Simulation summary

| formula | symmetry | functional | result |
|---|---|---|---|
| K2PtICl3 | Amm2, no. 38 | r2SCAN+rVV10 shifted to the HSE06 gap | n(0) 1.85; high-frequency dielectric constant 3.44; real part of the complex refractive index at 589 nm 1.91; long-wavelength refractive-index anisotropy 0.253; Δn(589 nm) 0.295; optical absorption edge at 1 μm⁻¹ (direct transitions only) 3.61 eV |
| AcFePoO6 | P-31c, no. 163 | r2SCAN+U | volume per atom 15.0 A^3/atom |
| Nb2VSe6 | P-1 | r2SCAN+rVV10 | bulk elastic modulus 30 GPa |
| Cu2GeTeS2 | Imm2, no. 44 | r2SCAN | hole effective mass along [100] 0.19 m0; hole eff. mass (c direction) 0.58 m0; hole effective mass along the b axis 5.0 m0 |
| AgBi3S5 | C2/m, no. 12 | r2SCAN | B/G 2.62; P-wave velocity V_P 3.15 km/s; v_t 1.59 km/s; average sound velocity 1.78 km/s; Debye characteristic temperature 181 K; glass limit of κ_lat 0.41 W/m·K |
| Y2Sc4Ni3C3 | C2/c | r2SCAN | partial DOS of Y 4d states at E_F per eV and Y atom 0.16; partial DOS of Sc 3d states at E_F per eV and Sc atom 0.11; partial DOS of Ni 3d states at E_F per eV and Ni atom 0.24; partial DOS of C 2p states at E_F per eV and C atom 0.036 |
| Ba3CuNb2O9 | C2/m, no. 12 | r2SCAN shifted to the HSE06 gap | optical absorption edge at 1 μm⁻¹ (direct transitions only) 3.62 eV; theoretical absorption threshold measured from the band-gap energy 0.12 eV; optical absorption edge at 10 μm⁻¹ (direct transitions only) 4.52 eV; direct-transition absorption coefficient α(589 nm) 0.00 per μm; ideal PCE at 0.5 μm absorber thickness (direct transitions only) 0.8 % |
| Fe2HCl6 | P-1 | r2SCAN+U+rVV10 | energy above the hull (EAH) 108 meV atom⁻¹; mass density 2.48 g/cc |
| AgCuCdSiSe4 | I-4, no. 82 | r2SCAN | electric field gradient V_zz at Cd 7.81 ×10²¹ V/m²; (V_xx − V_yy)/V_zz at the Cd site 0.00; electric field gradient V_zz at Si 0.00 ×10²¹ V/m²; electric field gradient V_zz at Se 23.8 ×10²¹ V/m²; (V_xx − V_yy)/V_zz at the Se site 0.40 |
| Nb8PdSi2Sb4 | I-42m | r2SCAN | Sb quadrupolar coupling constant C_Q (absolute value) 79.7 MHz; highest nuclear quadrupole resonance frequency of antimony 23.8 MHz |
| C10H8BiCl3N2 | P-1, no. 2 | r2SCAN+rVV10 | Bi 6p orbital occupancy per atom 1.5; DOS-weighted average of E − E_VBM over occupied Bi 6p states -3.00 eV; C 2p orbital occupancy per atom 2.8; DOS-weighted average of E − E_VBM over occupied C 2p states -4.93 eV; Cl 3p orbital occupancy per atom 5.5; DOS-weighted average of E − E_VBM over occupied Cl 3p states -1.50 eV |
| PbHgNpCl6 | P-31c, no. 163 | r2SCAN+rVV10 | magnetization 0.11 T |
| Bi2ZnCrO6 | Cm, no. 8 | r2SCAN+U | theoretical smallest direct gap 1.01 eV; theoretical band gap with SOC 0.98 eV |
| Ni2V2O7 | C2/m, no. 12 | r2SCAN+U | electron mass 28° off the c-axis 1.8 m0; m_e* at 28° from the (100) plane normal 4.9 m0; electron effective mass along b 8.3 m0 |
| YZr2Nb | P4/mmm | r2SCAN | DOS at E_F 1.17 per eV per atom |
| NbVFe | Amm2, no. 38 | r2SCAN | DOS at E_F 0.66 per eV per atom |